| crystal | space group | case | method | remark | result |
|---|---|---|---|---|---|
| adsorbate-free W (110) facet | - | Si atom (in C5H16NSi2; bonded to N and 2 C, and to 2 W of the surface) of reacted SiMe3(NHSiMe3) (split into C5H16NSi2 (on W) and CH3 (on W)), coverage = 0.88/nm2 | r2SCAN ΔSCF on r2SCAN+rVV10 geometries | its lab check passed, but had no case like this; other products may be lower | binding energy of the Si 2p3/2 photoemission line (zero at the Fermi level, calibrated using one measured line) 100.26 eV |
| boron nitride | P6₃/mmc | decohesion between adjacent (0001) planes, layered hexagonal structure, cleaved between atomic planes separated by 3.26 Å, each surface terminated by both B and N | r2SCAN+rVV10 | not checked against measurements | relaxed cleavage energy (sum over both faces, 1×1 cell) 0.407 J m⁻²; unrelaxed work of separation (both surfaces combined) 0.408 J m⁻²; peak tensile stress in unrelaxed cleavage 2.36 GPa; displacement jump at peak traction 0.6 Å |